ferroelectric orthorhombic hafnium dioxide, substitutional Al impurity at the Hf site complexed with a substitutional Ta impurity at the Hf site, charge -1, spin 1/2, about C1 symmetry, nucleus: O with 1 Al at 2.04 Å, 2 Hf at 2.15 to 2.28 Å and 1 Ta at 2.26 Å, 2.26 Å from the atom with the most spin; PBEsol on HSE06 geometries (remark: the electron may be partly the host's own); ¹⁷O A_iso: 0.64 MHz; ¹⁷O anisotropic hfi parameter (A∥ − a)/2: -3.89 MHz; ¹⁷O quadrupolar coupling constant CQ: -1.22 MHz; net spin within the atom's Voronoi cell: 0.039 electrons
corundum (aluminium oxide), substitutional Ca impurity at the Al site complexed with a substitutional Ge impurity at the Al site, charge -1, spin 1/2, about C3 symmetry, nucleus: O with 4 Al at 1.82 to 2.00 Å, 4.23 Å from the atom with the most spin, mean of 3 alike; DD-PBE0 on HSE06 geometries (remark: this charge is never the stable one); ¹⁷O A_iso: -5.71 MHz; ¹⁷O anisotropic hfi parameter (A∥ − a)/2: -0.76 MHz; ¹⁷O quadrupolar coupling constant CQ: 2.18 MHz; net spin within the atom's Voronoi cell: 0.005 electrons
monoclinic zirconium oxide (space group P2₁/c), substitutional Ga impurity at the Zr site complexed with a substitutional Ti impurity at the Zr site, charge 0, spin 1/2, about C1 symmetry, nucleus: O with 1 Ti at 2.08 Å and 3 Zr at 2.19 to 2.38 Å, 2.47 Å from the atom with the most spin; r2SCAN on HSE06 geometries (remark: a lower, rearranged state exists; in a test radical the isotropic part was over 25% off the all-electron value); ¹⁷O A_iso: -24.5 MHz; ¹⁷O anisotropic hfi parameter (A∥ − a)/2: -14.4 MHz
monoclinic gallia, substitutional Fe impurity at the Ga site complexed with a substitutional In impurity at the Ga site, charge +1, spin 2, on the Ga site with 6 O at a mean 2.00 Å and the Ga site with 6 O at a mean 2.00 Å, about C1 symmetry, nucleus: O with 2 Ga at 1.84 Å and 1 Fe at 1.97 Å, 1.97 Å from the atom with the most spin; r2SCAN on HSE06 geometries (remark: the ground state is unsure; in a test radical the isotropic part was over 25% off the all-electron value); ¹⁷O A_iso: -27.0 MHz; ¹⁷O anisotropic hfi parameter (A∥ − a)/2: -2.76 MHz